Mg2Rh5SnB2 in P4/mbm by r²SCAN => unscreened free-carrier plasma energy ħω_p 2.76 eV, lowest principal unscreened plasma frequency 2.47 eV, lowest plasmon energy 16.91 eV, solar absorptance of an opaque sample 47 %, daylight transmission at 10 nm thickness 26 %, spectral width of the hyperbolic regime 0.00 eV
hexagonal CaZrAu2Ga2 in P-6m2 by r²SCAN => unscreened free-carrier plasma energy ħω_p 3.69 eV, lowest principal unscreened plasma frequency 3.19 eV, lowest plasmon energy 13.01 eV, solar absorptance of an opaque sample 50 %, daylight transmission at 10 nm thickness 23 %, spectral width of the hyperbolic regime 0.00 eV
GaZrSe in I4/mmm by r²SCAN => unscreened free-carrier plasma energy ħω_p 4.52 eV, lowest principal unscreened plasma frequency 2.39 eV, lowest plasmon energy 18.59 eV, solar absorptance of an opaque sample 52 %, daylight transmission at 10 nm thickness 31 %, spectral width of the hyperbolic regime 0.32 eV
Sc$_{6}$GeS$_{4}$ in Cmcm by r²SCAN => unscreened free-carrier plasma energy ħω_p 2.23 eV, lowest principal unscreened plasma frequency 1.78 eV, lowest plasmon energy 18.67 eV, plasmonic quality factor −ε$_{1}$/ε$_{2}$ at 633 nm 0.61, solar absorptance of an opaque sample 45 %, daylight transmission at 10 nm thickness 51 %
Mg$_{3}$Rh$_{4}$Zn in R$\bar{3}$m by r²SCAN => unscreened free-carrier plasma energy ħω_p 6.21 eV, lowest principal unscreened plasma frequency 6.02 eV, lowest plasmon energy 15.55 eV, plasmonic quality factor −ε$_{1}$/ε$_{2}$ at 633 nm 0.44, solar absorptance of an opaque sample 32 %, daylight transmission at 10 nm thickness 38 %
CaSn7 in Fm-3m by r²SCAN => unscreened free-carrier plasma energy ħω_p 5.48 eV, lowest plasmon energy 13.18 eV, plasmonic quality factor −ε$_{1}$/ε$_{2}$ at 633 nm 1.6, solar absorptance of an opaque sample 13 %, daylight transmission at 10 nm thickness 13 %, average imaginary part of the interband relative permittivity (800–2500 nm) 126
La2MgPt3P4 in P-4m2 by r²SCAN => unscreened free-carrier plasma energy ħω_p 2.51 eV, lowest principal unscreened plasma frequency 1.93 eV, lowest plasmon energy 16.70 eV, solar absorptance of an opaque sample 52 %, daylight transmission at 10 nm thickness 32 %, spectral width of the hyperbolic regime 0.00 eV
Pd$_{8}$Au$_{2}$As in P4/mmm by r²SCAN => unscreened free-carrier plasma energy ħω_p 3.84 eV, lowest principal unscreened plasma frequency 3.50 eV, plasmonic quality factor −ε$_{1}$/ε$_{2}$ at 633 nm 0.34, solar absorptance of an opaque sample 34 %, daylight transmission at 10 nm thickness 25 %, spectral width of the hyperbolic regime 0.00 eV
Ca$_{4}$Hg$_{3}$Cd in R$\bar{3}$m by r²SCAN => unscreened free-carrier plasma energy ħω_p 6.11 eV, lowest principal unscreened plasma frequency 6.03 eV, lowest plasmon energy 6.78 eV, plasmonic quality factor −ε$_{1}$/ε$_{2}$ at 633 nm 1.2, solar absorptance of an opaque sample 27 %, daylight transmission at 10 nm thickness 50 %
Ti$_{6}$ZnAs$_{2}$ in P$\bar{6}$2m by r²SCAN => unscreened free-carrier plasma energy ħω_p 2.64 eV, lowest principal unscreened plasma frequency 1.77 eV, lowest plasmon energy 18.19 eV, plasmonic quality factor −ε$_{1}$/ε$_{2}$ at 633 nm 0.03, solar absorptance of an opaque sample 45 %, daylight transmission at 10 nm thickness 26 %
Sr$_{2}$Mg$_{2}$Pt in C2/c by r²SCAN => unscreened free-carrier plasma energy ħω_p 2.93 eV, lowest principal unscreened plasma frequency 2.42 eV, lowest plasmon energy 8.52 eV, plasmonic quality factor −ε$_{1}$/ε$_{2}$ at 633 nm 0.74, solar absorptance of an opaque sample 37 %, daylight transmission at 10 nm thickness 42 %
SrCo$_{2}$P$_{2}$N in I4/mmm by r²SCAN => unscreened free-carrier plasma energy ħω_p 3.30 eV, lowest principal unscreened plasma frequency 2.98 eV, lowest plasmon energy 17.64 eV, solar absorptance of an opaque sample 58 %, daylight transmission at 10 nm thickness 52 %, spectral width of the hyperbolic regime 0.00 eV
MoMn$_{5}$ in F$\bar{4}$3m by r²SCAN => unscreened free-carrier plasma energy ħω_p 2.59 eV, lowest plasmon energy 10.38 eV, plasmonic quality factor −ε$_{1}$/ε$_{2}$ at 633 nm 0.06, solar absorptance of an opaque sample 36 %, daylight transmission at 10 nm thickness 13 %, average imaginary part of the interband relative permittivity (800–2500 nm) 53
Pt$_{5}$SiBi in P4/mmm by r²SCAN => unscreened free-carrier plasma energy ħω_p 3.40 eV, lowest plasmon energy 20.59 eV, solar absorptance of an opaque sample 38 %, daylight transmission at 10 nm thickness 12 %, spectral width of the hyperbolic regime 0.00 eV, average imaginary part of the interband relative permittivity (800–2500 nm) 41
Ti$_{6}$TaIr$_{5}$ in Cmmm by r²SCAN => unscreened free-carrier plasma energy ħω_p 4.11 eV, lowest principal unscreened plasma frequency 3.26 eV, lowest plasmon energy 11.86 eV, plasmonic quality factor −ε$_{1}$/ε$_{2}$ at 633 nm 0.18, solar absorptance of an opaque sample 38 %, daylight transmission at 10 nm thickness 16 %
Zn$_{6}$Ga$_{5}$Al in C2/m by r²SCAN => unscreened free-carrier plasma energy ħω_p 9.84 eV, lowest principal unscreened plasma frequency 7.56 eV, lowest plasmon energy 13.56 eV, plasmonic quality factor −ε$_{1}$/ε$_{2}$ at 633 nm 0.66, solar absorptance of an opaque sample 17 %, daylight transmission at 10 nm thickness 9 %